{"compound": "niobium mononitride", "space_group": "P-6m2, No. 187", "system": "silver impurity atoms dissolved, chemical potentials bounded by the elemental phases or spontaneous vacancy formation, competing compounds not considered", "method": "optB86b-vdW on r²SCAN geometries", "remark": "not checked against measurements; a lower, disordered structure isn't counted; this route is in doubt", "activation energy for interstitial diffusion at equilibrium under Nb-rich conditions, referenced to the most stable site [eV]": 9.76, "activation energy for interstitial diffusion at equilibrium under N-rich conditions, referenced to the most stable site [eV]": 12.43}
{"compound": "titanium disilicide", "space_group": "Fddd, No. 70", "system": "cadmium impurity atoms dissolved, chemical potentials bounded by the elemental phases or spontaneous vacancy formation, competing compounds not considered", "method": "RPBE on r²SCAN geometries", "remark": "not checked against measurements", "activation energy for interstitial diffusion at equilibrium under Ti-rich conditions, referenced to the most stable site [eV]": 3.76, "activation energy for interstitial diffusion at equilibrium under Si-rich conditions, referenced to the most stable site [eV]": 2.99}
{"compound": "RuSi", "space_group": "Pm-3m", "system": "dissolved Pd, rich limits set by the pure elements or spontaneous vacancies, ignoring other compounds", "method": "optB86b-vdW on r²SCAN geometries", "remark": "not checked against measurements", "activation energy for interstitial diffusion at equilibrium under Ru-rich conditions, referenced to the most stable site [eV]": 6.60, "activation energy for interstitial diffusion at equilibrium under Si-rich conditions, referenced to the most stable site [eV]": 7.20}
{"compound": "TaN", "space_group": "P-6m2", "system": "dissolved Na, rich limits set by the pure elements or spontaneous vacancies, ignoring other compounds", "method": "RPBE on r²SCAN geometries", "remark": "not checked against measurements; a structure wasn't relaxed in its final electronic state", "activation energy for interstitial diffusion at equilibrium under Ta-rich conditions, referenced to the most stable site [eV]": 10.18, "activation energy for interstitial diffusion at equilibrium under N-rich conditions, referenced to the most stable site [eV]": 12.07}
{"compound": "ZrB2", "space_group": "P6/mmm", "system": "dissolved In, rich limits set by the pure elements or spontaneous vacancies, ignoring other compounds", "method": "r2SCAN meta-GGA", "remark": "not checked against measurements; may not be converged with the cell's size; this route is in doubt", "activation energy for interstitial diffusion at equilibrium under Zr-rich conditions, referenced to the most stable site [eV]": 10.42, "activation energy for interstitial diffusion at equilibrium under B-rich conditions, referenced to the most stable site [eV]": 12.96}
{"compound": "hafnium mononitride", "space_group": "Fm-3m, No. 225", "system": "tin impurity atoms dissolved, chemical potentials bounded by the elemental phases or spontaneous vacancy formation, competing compounds not considered", "method": "r2SCAN meta-GGA", "remark": "not checked against measurements", "activation energy for interstitial diffusion at equilibrium under Hf-rich conditions, referenced to the most stable site [eV]": 10.17, "activation energy for interstitial diffusion at equilibrium under N-rich conditions, referenced to the most stable site [eV]": 11.05}
{"compound": "niobium disilicide", "space_group": "P6_222, No. 180", "system": "rhodium impurity atoms dissolved, chemical potentials bounded by the elemental phases or spontaneous vacancy formation, competing compounds not considered", "method": "optB86b-vdW on r²SCAN geometries", "remark": "not checked against measurements", "activation energy for interstitial diffusion at equilibrium under Nb-rich conditions, referenced to the most stable site [eV]": 3.30, "activation energy for interstitial diffusion at equilibrium under Si-rich conditions, referenced to the most stable site [eV]": 4.22}
{"compound": "tungsten mononitride", "space_group": "Pm-3m, No. 221", "system": "scandium impurity atoms dissolved, chemical potentials bounded by the elemental phases or spontaneous vacancy formation, competing compounds not considered", "method": "RPBE on r²SCAN geometries", "remark": "not checked against measurements; this route is in doubt", "activation energy for interstitial diffusion at equilibrium under W-rich conditions, referenced to the most stable site [eV]": 6.87, "activation energy for interstitial diffusion at equilibrium under N-rich conditions, referenced to the most stable site [eV]": 6.87}
{"compound": "nickel disilicide", "space_group": "Fm-3m, No. 225", "system": "tungsten impurity atoms dissolved, chemical potentials bounded by the elemental phases or spontaneous vacancy formation, competing compounds not considered", "method": "optB86b-vdW on r²SCAN geometries", "remark": "not checked against measurements", "activation energy for interstitial diffusion at equilibrium under Ni-rich conditions, referenced to the most stable site [eV]": 5.09, "activation energy for interstitial diffusion at equilibrium under Si-rich conditions, referenced to the most stable site [eV]": 5.09}
{"compound": "rhodium silicide", "space_group": "Pnma, No. 62", "system": "gold impurity atoms dissolved, chemical potentials bounded by the elemental phases or spontaneous vacancy formation, competing compounds not considered", "method": "optB86b-vdW on r²SCAN geometries", "remark": "not checked against measurements", "activation energy for interstitial diffusion at equilibrium under Rh-rich conditions, referenced to the most stable site [eV]": 2.88, "activation energy for interstitial diffusion at equilibrium under Si-rich conditions, referenced to the most stable site [eV]": 4.40}
{"compound": "MoC", "space_group": "P-6m2", "system": "dissolved Ir, rich limits set by the pure elements or spontaneous vacancies, ignoring other compounds", "method": "optB86b-vdW on r²SCAN geometries", "remark": "not checked against measurements", "activation energy for interstitial diffusion at equilibrium under Mo-rich conditions, referenced to the most stable site [eV]": 9.05, "activation energy for interstitial diffusion at equilibrium under C-rich conditions, referenced to the most stable site [eV]": 9.50}
{"compound": "pentatitanium trisilicide", "space_group": "P6_3/mcm, No. 193", "system": "iron impurity atoms dissolved, chemical potentials bounded by the elemental phases or spontaneous vacancy formation, competing compounds not considered", "method": "optB86b-vdW on r²SCAN geometries", "remark": "not checked against measurements", "activation energy for interstitial diffusion at equilibrium under Ti-rich conditions, referenced to the most stable site [eV]": 0.95, "activation energy for interstitial diffusion at equilibrium under Si-rich conditions, referenced to the most stable site [eV]": 1.64}